| Formula | Space group | Functional | Result |
|---|---|---|---|
| Ni4PdPt4 | I4/mmm, no. 139 | DFT (r2SCAN) | imaginary dielectric function ε2 (interband only) at 3 eV 12; imaginary dielectric function ε2 (interband only) at 5 eV 5.1 |
| MgMnO4 | C2221 | r2SCAN+U | imaginary dielectric function ε2 (interband only) at 3 eV 2.1; imaginary dielectric function ε2 (interband only) at 5 eV 5.5 |
| Sr2MgSn | Fm-3m, no. 225 | DFT (r2SCAN) | imaginary dielectric function ε2 (interband only) at 3 eV 7.8; imaginary dielectric function ε2 (interband only) at 5 eV 5.3 |
| Sr4MgTi3O12 | Im-3m | DFT (r2SCAN) | imaginary dielectric function ε2 (interband only) at 0.5 eV 6.5; imaginary dielectric function ε2 (interband only) at 0.75 eV 1.7; imaginary dielectric function ε2 (interband only) at 1 eV 0.67; imaginary dielectric function ε2 (interband only) at 1.25 eV 0.34; imaginary dielectric function ε2 (interband only) at 1.5 eV 0.30; imaginary dielectric function ε2 (interband only) at 2 eV 0.14 |
| YSb2 | Pnma, no. 62 | r2SCAN+rVV10 | imaginary dielectric function ε2 (interband only) at 0.5 eV 37; imaginary dielectric function ε2 (interband only) at 0.75 eV 23; imaginary dielectric function ε2 (interband only) at 1 eV 19; imaginary dielectric function ε2 (interband only) at 1.25 eV 17; imaginary dielectric function ε2 (interband only) at 1.5 eV 20; imaginary dielectric function ε2 (interband only) at 2 eV 21 |
| Ba3Fe2AlO9 | P-3m1, no. 164 | r2SCAN+U | imaginary dielectric function ε2 (interband only) at 0.5 eV 10; imaginary dielectric function ε2 (interband only) at 0.75 eV 8.3; imaginary dielectric function ε2 (interband only) at 1 eV 8.2; imaginary dielectric function ε2 (interband only) at 1.25 eV 11; imaginary dielectric function ε2 (interband only) at 1.5 eV 8.1; imaginary dielectric function ε2 (interband only) at 2 eV 3.4 |
| MnGa2Al6 | P-62m, no. 189 | DFT (r2SCAN) | imaginary dielectric function ε2 (interband only) at 0.5 eV 137; imaginary dielectric function ε2 (interband only) at 0.75 eV 72; imaginary dielectric function ε2 (interband only) at 1 eV 50; imaginary dielectric function ε2 (interband only) at 1.25 eV 65; imaginary dielectric function ε2 (interband only) at 1.5 eV 62; imaginary dielectric function ε2 (interband only) at 2 eV 52 |
| Ta5Ru | P4/mmm | DFT (r2SCAN) | imaginary dielectric function ε2 (interband only) at 3 eV 16; imaginary dielectric function ε2 (interband only) at 5 eV 14 |
| ZrAu6In | Pmm2, no. 25 | DFT (r2SCAN) | imaginary dielectric function ε2 (interband only) at 3 eV 15; imaginary dielectric function ε2 (interband only) at 5 eV 6.8 |
| CaY2Te3 | Immm, no. 71 | r2SCAN+rVV10 | imaginary dielectric function ε2 (interband only) at 3 eV 2.0; imaginary dielectric function ε2 (interband only) at 5 eV 7.7 |
| MgCoNiAl | F-43m, no. 216 | DFT (r2SCAN) | imaginary dielectric function ε2 (interband only) at 3 eV 9.7; imaginary dielectric function ε2 (interband only) at 5 eV 8.2 |
| Sm3Ru2Ge2 | Pbcm, no. 57 | DFT (r2SCAN) | imaginary dielectric function ε2 (interband only) at 0.5 eV 58; imaginary dielectric function ε2 (interband only) at 0.75 eV 40; imaginary dielectric function ε2 (interband only) at 1 eV 36; imaginary dielectric function ε2 (interband only) at 1.25 eV 32; imaginary dielectric function ε2 (interband only) at 1.5 eV 29; imaginary dielectric function ε2 (interband only) at 2 eV 22 |
| SnS | P63mc, no. 186 | r2SCAN+rVV10 | imaginary dielectric function ε2 (interband only) at 0.5 eV 0.00; imaginary dielectric function ε2 (interband only) at 0.75 eV 0.00; imaginary dielectric function ε2 (interband only) at 1 eV 0.01; imaginary dielectric function ε2 (interband only) at 1.25 eV 0.42; imaginary dielectric function ε2 (interband only) at 1.5 eV 0.63; imaginary dielectric function ε2 (interband only) at 2 eV 1.9 |
| La7Ag | Fm-3m, no. 225 | DFT (r2SCAN) | imaginary dielectric function ε2 (interband only) at 0.5 eV 128; imaginary dielectric function ε2 (interband only) at 0.75 eV 93; imaginary dielectric function ε2 (interband only) at 1 eV 74; imaginary dielectric function ε2 (interband only) at 1.25 eV 48; imaginary dielectric function ε2 (interband only) at 1.5 eV 35; imaginary dielectric function ε2 (interband only) at 2 eV 20 |
| TiPdAg | I4mm | DFT (r2SCAN) | imaginary dielectric function ε2 (interband only) at 0.5 eV 9.8; imaginary dielectric function ε2 (interband only) at 0.75 eV 22; imaginary dielectric function ε2 (interband only) at 1 eV 29; imaginary dielectric function ε2 (interband only) at 1.25 eV 30; imaginary dielectric function ε2 (interband only) at 1.5 eV 25; imaginary dielectric function ε2 (interband only) at 2 eV 17 |
| CaRuRhC2 | I-4m2, no. 119 | DFT (r2SCAN) | imaginary dielectric function ε2 (interband only) at 0.5 eV 17; imaginary dielectric function ε2 (interband only) at 0.75 eV 11; imaginary dielectric function ε2 (interband only) at 1 eV 8.4; imaginary dielectric function ε2 (interband only) at 1.25 eV 8.9; imaginary dielectric function ε2 (interband only) at 1.5 eV 13; imaginary dielectric function ε2 (interband only) at 2 eV 14 |
| Ir3ZnB2 | Pmma, no. 51 | DFT (r2SCAN) | imaginary dielectric function ε2 (interband only) at 3 eV 14; imaginary dielectric function ε2 (interband only) at 5 eV 9.4 |
| ScZr3Sn2C2 | P3m1, no. 156 | DFT (r2SCAN) | imaginary dielectric function ε2 (interband only) at 0.5 eV 39; imaginary dielectric function ε2 (interband only) at 0.75 eV 33; imaginary dielectric function ε2 (interband only) at 1 eV 27; imaginary dielectric function ε2 (interband only) at 1.25 eV 20; imaginary dielectric function ε2 (interband only) at 1.5 eV 18; imaginary dielectric function ε2 (interband only) at 2 eV 18 |
| Zr4Bi2Sb | I-42d, no. 122 | DFT (r2SCAN) | imaginary dielectric function ε2 (interband only) at 3 eV 12; imaginary dielectric function ε2 (interband only) at 5 eV 11 |
| La4BiAs3 | Pmmm, no. 47 | r2SCAN+rVV10 | imaginary dielectric function ε2 (interband only) at 3 eV 9.6; imaginary dielectric function ε2 (interband only) at 5 eV 8.9 |
| Y3Pd2Sn3 | Cmcm, no. 63 | DFT (r2SCAN) | imaginary dielectric function ε2 (interband only) at 0.5 eV 39; imaginary dielectric function ε2 (interband only) at 0.75 eV 40; imaginary dielectric function ε2 (interband only) at 1 eV 29; imaginary dielectric function ε2 (interband only) at 1.25 eV 24; imaginary dielectric function ε2 (interband only) at 1.5 eV 20; imaginary dielectric function ε2 (interband only) at 2 eV 15 |
| Pd4PtAu4 | I4/mmm, no. 139 | DFT (r2SCAN) | imaginary dielectric function ε2 (interband only) at 0.5 eV 54; imaginary dielectric function ε2 (interband only) at 0.75 eV 46; imaginary dielectric function ε2 (interband only) at 1 eV 38; imaginary dielectric function ε2 (interband only) at 1.25 eV 29; imaginary dielectric function ε2 (interband only) at 1.5 eV 23; imaginary dielectric function ε2 (interband only) at 2 eV 16 |
| Zr2AlC | R-3m | DFT (r2SCAN) | imaginary dielectric function ε2 (interband only) at 3 eV 16; imaginary dielectric function ε2 (interband only) at 5 eV 10 |
| Mg3Pt4In | I4/mmm, no. 139 | DFT (r2SCAN) | imaginary dielectric function ε2 (interband only) at 3 eV 12; imaginary dielectric function ε2 (interband only) at 5 eV 5.9 |